Calculated properties

| compound | space group | system | theory | remark | result |
|---|---|---|---|---|---|
| glassy HfF4 | - | reaction Hf(NMe2)3* + F* + HNMe2(g) → Hf(NMe2)4* + HF(g) at a top Hf atom (originally bonded to 6 F), cell area 1.39 nm² | HSE06-D3(BJ)//r²SCAN+rVV10 | not checked against measurements; a state may be metastable; one site of one small amorphous model | ΔE of ligand uptake 1.71 eV |
| wurtzite AlN | P63mc | Sc on Al's site next to interstitial N, charge -1, atom: Sc with 5 N at 2.05 to 2.11 Å, part of the defect | DFT-r2SCAN | - | ground-state Bader charge of Sc 1.82 e |
| NbI5* → NbI4* + I* on the Si-terminated NbSi2(10-12) surface with 6.5 CH3/nm² preadsorbed | - | A = 1.53 nm² | harmonic transition-state theory on r²SCAN+rVV10//rev-vdW-DF2 | the same calculation in rev-vdW-DF2 missed its lab check on clean surfaces' barriers; the surface itself rearranges; includes a transfer of charge that depends on the cell, and is probably overstated; the barrier may be far too high, as the path may not begin at the reactant's lowest pose; the layer rearranges into a higher form than its reference, and a lower one may exist; may include a further rebuilding of the surface; may be too fast, as any rise to the separated fragments isn't counted | decadic logarithm of the forward rate coefficient in s⁻¹ at 200 °C -13.9; decadic logarithm of the forward rate coefficient in s⁻¹ at 300 °C -9.5; decadic logarithm of the forward rate coefficient in s⁻¹ at 400 °C -6.5 |
| rearranged form of amorphous Si3N4 with F and NH | - | one impact of a neutral 50 eV Ar atom, incident at 30° from the normal, on a line that passes 0.63 Å from N 1.0 Å below the top and 1.27 Å from H 0.8 Å below the top, slab at 0 K | r²SCAN molecular dynamics | one trajectory, not a mean; a learned potential made the glass | largest kinetic energy acquired by a recoiling F atom of the target 8.45 eV; largest kinetic energy acquired by a recoiling H atom of the target 3.16 eV |
| bare Mo(110) | - | C atom (bonded to H and 2 C, and to 3 Mo of the surface; one of 2 alike) of intact adsorbed NiCp2, coverage 0.89 per nm² | RPBE ΔSCF on r²SCAN+rVV10 geometries | its lab check passed, but had no case like this; partly dissociated, with a bond stretched by over 18%; at best metastable, as a reacted form is lower | C 1s BE (vs. E_F, one-point calibration to experiment) 284.48 eV |
| an O vacancy near the interface of orthorhombic Hf0.5Zr0.5O2(100) on amorphous Al2O3 | - | 1.3 Å into the amorphous Al2O3 from interface 1, total charge 0, reaction: the O vacancy + H2 → 2 H on its cations | r²SCAN+rVV10 | one path at one site in one model; the H2 is bound to the site; the reactants have a lower arrangement; not checked against measurements | ΔE_IS vs. neutral site + H2(g) 1.32 eV |
| amorphous indium-gallium oxide (1:2 In:Ga) | - | O atom (bonded to 1 In and 2 Ga; 3.01 Å from the defect) at interstitial H (charge +1; as a hydroxyl; nearest metals Ga at 2.4 Å, In at 2.6 Å, In at 2.7 Å, In at 3.0 Å and Ga at 3.1 Å) | HSE06 on r²SCAN geometries | such values missed their lab check; a learned potential made the glass | ¹⁷O C_Q 4.83 MHz |
| In-Ga-Zn oxide (amorphous, 5:1:3 metal atomic ratio) | - | without defects | HSE06 on r²SCAN geometries | such values missed their lab check; a learned potential made the glass | maximum mean magnitude of the ⁶⁷Zn nuclear quadrupole coupling constant C_Q over 6 quenched samples 22.5 MHz; sample-to-sample 1σ of the mean ⁶⁷Zn quadrupolar coupling strength C_Q, 6 quenched samples 1.0 MHz; mean size of the quadrupole coupling C_Q of ⁷¹Ga, mean over 6 quenched samples 15.5 MHz; average magnitude of the ⁷¹Ga quadrupole coupling constant C_Q, minimum of 6 quenched samples 11.7 MHz; gallium-71 mean absolute C_Q (max of 6 quenched samples) 18.3 MHz; 1σ scatter of the mean quadrupole coupling constant magnitude C_Q of ⁷¹Ga over 6 quenched samples 2.3 MHz |
| the gas-phase dissociative ionization e⁻ + GeCl3(NHMe) → GeCl2(NHMe) + Cl⁺ + 2 e⁻ | - | - | CCSD(T)//ωB97X-D3(BJ) | not checked against measurements | reaction threshold energy from thermochemistry at 0 K 16.79 eV |
| amorphous Ga-Zn oxide (Ga:Zn = 1:5) | - | Zn atom (with a share of the trapped electrons; neighbours O at 1.97, 2.12 and 2.18 Å; nearest metal Zn at 2.46 Å; 1.78 Å from the defect) at an O vacancy holding one H (charge -1; as H on metal; the missing O was bonded to 4 Zn; nearest metals Zn at 1.6 Å, Zn at 1.8 Å, Zn at 2.1 Å, Zn at 2.3 Å and Zn at 3.1 Å) | LAK on r²SCAN geometries | such values missed their lab check; a learned potential made the glass; it may ionize in a larger cell; metals trap two of the electrons, and in HSE06 such forms are almost never as stable as charge +1 | ⁶⁷Zn quadrupolar coupling constant C_Q -29.6 MHz; EFG asymmetry parameter η 0.43 |
| carbon dangling bond (three silicon neighbors) with added chlorine near the interface between Al2O3 and the (0001) face of 4H-SiC | - | 1.0 Å from the Al2O3/4H-SiC(000-1) C-face interface (interface 2), on the 4H-SiC side | DFT-HSE06 | one site in one model | total spin magnetic moment (q = -1) 1 μB; shortest bond length of the Cl atom, to C, charge state -1 1.816 Å; q_IAO(Cl), charge state -1 0.11 e; largest atomic Hirshfeld spin population, on C, charge state -1 0.56 μB |
| monoclinic Ga2O3 | - | C at an interstitial site, charge +1, spin 1/2, about C1 symmetry, nucleus: Ga with 6 O at 1.92 to 2.14 Å, 4.58 Å from the atom with the most spin | r²SCAN on HSE06 geometries | this charge is never the stable one | nuclear quadrupole coupling constant (NQCC) of gallium-69 12.7 MHz; Voronoi spin population of the atom 0.005 electrons |